Calculated properties

crystal; system; functional; remark; polar cation–anion offset (out of plane, cation plane no. 7) [Å]; polar cation–anion offset (out of plane, cation plane no. 8) [Å]
wurtzite-phase AlN(0001) film with top and bottom WSi2(110) electrodes shorted together; 8 cation planes thick, tetragonal WSi2 strained to fit the film, abrupt single-domain model, polarized from bottom to top, with one N vacancy in the outermost layer at the top interface, one per 75 Å², neutral cell, planes counted from the interface that the polarization points away from; r2SCAN+rVV10; "not checked against measurements; an electrode reconstructed"; 0.59; 0.64